r²SCAN predicts that B2 IrAl has an elastic constant (C11) of 406 GPa, an elastic constant (C12) of 176 GPa and an elastic constant (C44) of 143 GPa.
r²SCAN predicts that C1 P1 V3 [Cmcm] has an elastic constant (C44) of 118 GPa, an elastic constant (C55) of 166 GPa and an elastic constant (C66) of 162 GPa.
r²SCAN gives BiGaRh2S6 (bismuth gallium rhodium sulfide) [P21/m] an elastic constant (C44) of 39.3 GPa, an elastic constant (C55) of 18.6 GPa, an elastic constant (C66) of 35.7 GPa, an elastic constant (C15) of -0.7 GPa, an elastic constant (C25) of -3.9 GPa and an elastic constant (C35) of -11.3 GPa.
r²SCAN gives MnHf2S4 (manganese hafnium sulfide) [C2/m] an elastic constant (C11) of 132 GPa, an elastic constant (C12) of 51.2 GPa, an elastic constant (C13) of 38.2 GPa, an elastic constant (C22) of 159 GPa, an elastic constant (C23) of 34.2 GPa and an elastic constant (C33) of 151 GPa.
r²SCAN gives BaUTiO6 [P21/c] an elastic constant (C11) of 91.4 GPa, an elastic constant (C12) of 66.9 GPa, an elastic constant (C13) of 50.1 GPa, an elastic constant (C22) of 155 GPa, an elastic constant (C23) of 75.9 GPa and an elastic constant (C33) of 139 GPa.
r²SCAN gives LaZnAl intermetallic [Imm2] an elastic constant (C11) of 123 GPa, an elastic constant (C12) of 31.1 GPa, an elastic constant (C13) of 27.7 GPa, an elastic constant (C22) of 114 GPa, an elastic constant (C23) of 43.0 GPa and an elastic constant (C33) of 77.6 GPa.
r²SCAN predicts that Ba5 O11 Pt2 [C2/c] has an elastic constant (C11) of 128 GPa, an elastic constant (C12) of 58.1 GPa, an elastic constant (C13) of 68.0 GPa, an elastic constant (C22) of 116 GPa, an elastic constant (C23) of 67.4 GPa and an elastic constant (C33) of 205 GPa.
r²SCAN predicts that Sr2Au2Al intermetallic [C2/m] has an elastic constant (C11) of 46.3 GPa, an elastic constant (C12) of 43.1 GPa, an elastic constant (C13) of 29.2 GPa, an elastic constant (C22) of 67.7 GPa, an elastic constant (C23) of 31.4 GPa and an elastic constant (C33) of 69.7 GPa.
r²SCAN gives NdRhGe [Pnma] an elastic constant (C44) of 65.6 GPa, an elastic constant (C55) of 51.2 GPa and an elastic constant (C66) of 53.5 GPa.
r²SCAN predicts that B2 VMn has an elastic constant (C11) of 198 GPa, an elastic constant (C12) of 35.3 GPa and an elastic constant (C44) of 83.6 GPa.
r²SCAN gives H2 K1 O3 P1 S1 [Cm] an elastic constant (C46) of -1.8 GPa.
r²SCAN gives MgPtZn intermetallic [Imma] an elastic constant (C11) of 189 GPa, an elastic constant (C12) of 50.0 GPa, an elastic constant (C13) of 105 GPa, an elastic constant (C22) of 291 GPa, an elastic constant (C23) of 87.2 GPa and an elastic constant (C33) of 201 GPa.
r2SCAN+U gives Mg14ZnCoO16 (magnesium zinc cobalt oxide) [Pmmm] an elastic constant (C44) of 146 GPa, an elastic constant (C55) of 146 GPa and an elastic constant (C66) of 147 GPa.
r²SCAN gives CuCdAlS3 [Cm] an elastic constant (C46) of -7.3 GPa.
r²SCAN gives Pd6BBi2 [Fm-3m] an elastic constant (C11) of 158 GPa, an elastic constant (C12) of 119 GPa and an elastic constant (C44) of 19.4 GPa.
r²SCAN gives CaRhAs (calcium rhodium arsenide) [P-62m] an elastic constant (C11) of 178 GPa, an elastic constant (C12) of 58.1 GPa, an elastic constant (C13) of 64.8 GPa, an elastic constant (C33) of 200 GPa and an elastic constant (C44) of 65.9 GPa.